Calculated properties

According to PET-OMAD-S (machine-learned potential), rhombohedral WTa4Se10 (R3m, rhombohedral) (remark: doubtful: it includes the strain energy of another functional's geometry) has an E_f of -0.8 eV atom⁻¹. According to rMS-RPBEl, rhombohedral Zn2Cd5Se3Te4 (R3m, rhombohedral) (remark: doubtful: it includes the strain energy of another functional's geometry) has an E_f of -0.5 eV atom⁻¹. At the DFT-PBEsol level, tetragonal TaScBa2O6 (P4/mmm, tetragonal) shows an E_f of -3.3 eV atom⁻¹. At the OFR2 level, LaV2B2 (I4/mmm) shows an E_f of -0.2 eV atom⁻¹. According to r2SCAN+rVV10, orthorhombic ZnK2Se2 (Ibam, orthorhombic) (remark: doubtful: it includes the strain energy of another functional's geometry) has an E_f of -1.2 eV atom⁻¹. At the MACE-MPA-0+D3(BJ) (machine-learned potential) level, monoclinic H3PSe4 (Cm, monoclinic) shows an E_f of 0.0 eV atom⁻¹. According to DFT (r2SCAN), tetragonal AlIn3P2Sb2 (P-4m2, tetragonal) has an E_f of -0.3 eV atom⁻¹. At the DFT (r2SCAN) level, tetragonal Mg4S2SeTe (I-42m, tetragonal) shows an E_f of -1.4 eV atom⁻¹. According to vdW-DF-cx, CuGaTi2Se6 (R3) (remark: doubtful: it includes the strain energy of another functional's geometry) has an E_f of -0.8 eV atom⁻¹. According to TM, BeMgHgSe3 (Cm) (remark: doubtful: it includes the strain energy of another functional's geometry) has an E_f of -0.7 eV atom⁻¹. At the r2SCAN+rVV10 level, monoclinic BiPbTe3 (P21/m, monoclinic) shows an E_f of -0.3 eV atom⁻¹. At the MACE-MPA-0 (machine-learned potential) level, monoclinic Al5Zn2Ti (C2/m, monoclinic) (remark: doubtful) shows an E_f of -0.2 eV atom⁻¹. At the PET-MAD-S 1.6 (machine-learned potential) level, monoclinic ordered WGe0.75Si1.25 (Cm, monoclinic) shows an E_f of -0.1 eV atom⁻¹. According to hybrid DFT (HSE06), cubic Ti3Ge (Pm-3n, cubic) (remark: doubtful: it includes the strain energy of another functional's geometry) has an E_f of -0.4 eV atom⁻¹. According to BEEF-vdW, Pt2Mo-type VNi2 (Immm) has an E_f of -0.2 eV atom⁻¹. At the DFT (r2SCAN) level, cubic PdHf3 (Pm-3n, cubic) shows an E_f of -0.3 eV atom⁻¹.